First-principles data

Q: What does r²SCAN+U+rVV10 give for the (001) face of Fe$_{2}$Cr$_{2}$O$_{9}$ [C2/c, No. 15]?
A: The surface energy γ is 0.2 J/m².

Task: estimate the DFT-r2SCAN result for CuMg30GaV16O72 [P3].
Answer: smallest principal value of the conduction-band effective mass tensor 23.51 m0, m*$_{e}$ along the heaviest axis 44.83 m0, splitting between the lowest and next conduction bands at the conduction band minimum 0.08 eV, smallest vertical gap to the next band up among states near the conduction band edge 0.06 eV, energy separation between the CBM and the opposite-spin conduction band edge 0.00 eV and energy separation between the highest and second-highest valence bands at the VBM k-point 0.00 eV

Q: What does DFT-r2SCAN give for Sr$_{2}$Fe$_{3}$CuAs$_{4}$ [P4$_{2}$/mcm, No. 132]?
A: The enthalpy of formation is -0.6 eV/atom.

Q: What does DFT-r2SCAN give for YIrCuIn [F$\bar{4}$3m, No. 216]?
A: The shear modulus μ is 35 GPa and the E-modulus is 97 GPa.

Task: estimate the r²SCAN+rVV10 result for PbTi$_{2}$O$_{6}$ [C2/m, No. 12].
Answer: enthalpy of formation -2.6 eV/atom

Task: estimate the DFT-r2SCAN result for Sr$_{2}$BeSi [R3m, No. 160].
Answer: mean atomic volume 30 Å³ per atom

Task: estimate the r²SCAN+rVV10 result for HgF2·H2O [P-1].
Answer: mean atomic volume 10 Å³ per atom

Task: estimate the DFT-r2SCAN result for Sc2MgHfAs4 [I4/mmm].
Answer: bulk modulus B 91 GPa

Q: What does DFT-r2SCAN give for the (01-12) surface of AlVO3 [R-3] (remark: on (01−12), C next to V, H to O and V)?
A: The ΔE‡_diss from CH$_{4}$(g) (r²SCAN) is 1.01 eV, the r2SCAN activation energy for dissociation of adsorbed CH$_{4}$ is 1.30 eV and the r2SCAN transition-state energy for CH$_{4}$ dissociation is 1.01 eV.

Task: estimate the r²SCAN+rVV10 result for the (31$\bar{1}$) face of Zn$_{2}$Sn$_{2}$SbP$_{3}$ [C2, No. 5] (remark: may be polar).
Answer: surface energy γ 0.9 J/m²

Task: estimate the DFT-r2SCAN result for the (111) face of Mg$_{4}$InGa$_{7}$Te$_{16}$ [P$\bar{4}$, No. 81] (remark: may be polar).
Answer: surface energy γ 0.4 J/m²

Task: estimate the DFT-r2SCAN result for the (001) face of NbO$_{2}$ (niobium(IV) oxide) [I4$_{1}$/amd, No. 141].
Answer: surface energy γ 0.9 J/m²

Q: What does DFT-r2SCAN give for NiRu2Al3 [Pmma]?
A: The mean E$_{vac}$ for a set of vacancies is 2.10 eV.

Q: What does r²SCAN+rVV10 give for TlBiS$_{2}$ (thallium bismuth disulfide) [R$\bar{3}$m, No. 166]?
A: The enthalpy of formation is -0.5 eV/atom.

Q: What does r²SCAN+rVV10 give for Tl3Ga3SiSe8 [P-42c]?
A: The shear modulus μ is 15 GPa and the E-modulus is 39 GPa.

Task: estimate the r²SCAN+U result for Y$_{7}$Cu$_{16}$MoO$_{32}$ [C2, No. 5].
Answer: shear modulus μ 74 GPa and E-modulus 196 GPa

Task: estimate the DFT-r2SCAN result for the (001) face of Sr$_{3}$IrO$_{6}$ [P2$_{1}$/c, No. 14].
Answer: surface energy γ 1.1 J/m²

Q: What does r²SCAN+rVV10 give for Cs$_{9}$PTe$_{3}$ [Pm$\bar{3}$m, No. 221]?
A: The mean atomic volume is 51 Å³ per atom.

Q: What does the study of doping limits (r²SCAN+rVV10, against HSE06's band edges) give for AlGeTe [R$\bar{3}$m, No. 166]?
A: The p-type doping limit above the VBM is -0.65 eV.

Task: estimate the r²SCAN+rVV10 result for HgZn$_{2}$Be$_{2}$S$_{5}$ [P2$_{1}$, No. 4].
Answer: mean atomic volume 18 Å³ per atom

Task: estimate the DFT-r2SCAN result for interstitial He in Sc6Ni12IrPt3Si7 [R3m].
Answer: binding energy of a single interstitial He atom -0.97 eV, ΔV on adding one He atom 1.4 Å³ and change in the cell's net magnetic moment due to a single helium interstitial 0.00 μB

Q: What does DFT-r2SCAN give for Mo3OS5 [Cm]?
A: The computed band gap is 1.1 eV.

Q: What does DFT-r2SCAN give for Hg$_{4}$Ti$_{2}$Te$_{3}$S [P$\bar{3}$m1, No. 164]?
A: The mean atomic volume is 27 Å³ per atom.

Task: estimate the DFT-r2SCAN result for SrB$_{2}$S$_{4}$ [R$\bar{3}$, No. 148].
Answer: net magnetization 0.0 μB/atom

Q: What does DFT-r2SCAN give for the (10$\bar{1}$2) face of Ta$_{3}$C$_{2}$ [P$\bar{3}$m1, No. 164]?
A: The electron work function is 3.9 eV.

Task: estimate the DFT-r2SCAN result for PdAgAu [Imm2, No. 44].
Answer: bulk modulus B 146 GPa

In the lab, Bi2Ti2O7 (Fd-3m) shows a band gap of 3.0 eV.
Q: What does DFT-r2SCAN give for Bi2Ti2O7 [P212121]?
A: The computed band gap is 2.9 eV.

Experimentally, IrTe2 (P-3m1) has a density of 10.3 g/cm³ (X-ray density).
Q: What does DFT-r2SCAN give for pyrite-type iridium ditelluride?
A: The ρ is 10.82 g/cm3, the E$_{hull}$ (compound itself excluded from the hull) is 98 meV/atom, the crystal binding energy relative to isolated atoms is 4.13 eV/atom and the N(E$_{F}$) is 0.78 per eV per atom.

Q: What does r²SCAN+rVV10 give for BiInSn$_{6}$Te$_{8}$ [Fm$\bar{3}$m, No. 225]?
A: The enthalpy of formation is -0.3 eV/atom.

Q: What does DFT-r2SCAN give for a neutral N vacancy in Cr2GeN [Cmcm] (N-rich)?
A: The defect formation enthalpy ΔH$_{f}$ is 2.2 eV.

Q: What does r²SCAN+U give for NaGd$_{15}$Ti$_{15}$PO$_{48}$ [P1, No. 1]?
A: The enthalpy of formation is -3.5 eV/atom.

Task: estimate the DFT-r2SCAN result for ZrCoSn [P-62m].
Answer: bulk modulus B 140 GPa